DFT results

decomposition of chemisorbed or physisorbed CH3CO to surface-bound CH3C and O on Ni/Si-terminated NiSi(111) by RPBE//rev-vdW-DF2 -> activation barrier from the adsorbed reactant 0.79 eV
surface reaction CH3NH_ads → CH3_ads + NH_ads over Ir(111) by RPBE//rev-vdW-DF2 -> activation barrier from the adsorbed reactant 1.79 eV
surface reaction CNH2_ads → CNH_ads + H_ads on single-crystal Mo(321) by optB88-vdW//rev-vdW-DF2 (remark: the same calculation in rev-vdW-DF2 missed its lab check) -> activation barrier from the adsorbed reactant 0.99 eV
dissociation of adsorbed SiCl3OCH3 into SiCl2OCH3* and Cl* on Si-terminated TaSi2(10-12) by RPBE//rev-vdW-DF2 (remark: the reactant is unbound in this method, so this means little) -> activation barrier from the adsorbed reactant 0.77 eV
reaction Ru(dmbd)(CO)3* → Ru(dmbd)(CO)2* + CO* on Ru(0001) precovered with 5.0 O per nm², 1.59 nm² cell, dmbd: 2,3-dimethylbutadiene by r2SCAN+rVV10//rev-vdW-DF2 (remark: the same calculation in rev-vdW-DF2 missed its lab check on clean surfaces' barriers) -> activation barrier from the adsorbed reactant 0.09 eV, energy of the transition state relative to the gas-phase reactant -3.42 eV, energy of the transition state less that on the clean surface, both relative to the gas 0.80 eV
reaction RhCp(CO)* → Rh(CO)* + (Cp)* on Rh(111) by rev-vdW-DF2 (remark: this method missed its lab check; DFT didn't follow the whole path) -> activation barrier from the adsorbed reactant 0.70 eV
SiHCl2* → SiCl2* + H* on C49 TiSi2(021) (Si-terminated, a < c < b setting) by r2SCAN+rVV10//rev-vdW-DF2 (remark: the same calculation in rev-vdW-DF2 missed its lab check) -> activation barrier from the adsorbed reactant 0.57 eV
the reaction (Cp)* → cyclo[CCHCHCHCH]* + H* on Ni-terminated δ-Ni2Si(100) (axes b < a < c) by r2SCAN+rVV10//rev-vdW-DF2 (remark: the same calculation in rev-vdW-DF2 missed its lab check) -> activation barrier from the adsorbed reactant 0.87 eV
the reaction CHNH* → CNH* + H* on Si-terminated hexagonal MoSi2(10-11) by rev-vdW-DF2 (remark: this method missed its lab check) -> activation barrier from the adsorbed reactant 1.45 eV
Ti(HCl)NCl* dissociation into TiNCl* and HCl* on the N/Ti-terminated TiN(100) surface by rev-vdW-DF2 (remark: this method missed its lab check; freeing the products takes more than this barrier; a reactant or product has no intact minimum) -> activation barrier from the adsorbed reactant 0.17 eV
Cl abstraction from SiCl2N(C(CH3)(NCH3))(CH3)* by the Si-terminated NiSi2(111) surface to give SiClN(C(CH3)(NCH3))(CH3)* and Cl* by optB88-vdW//rev-vdW-DF2 (remark: the same calculation in rev-vdW-DF2 missed its lab check) -> activation barrier from the adsorbed reactant 0.36 eV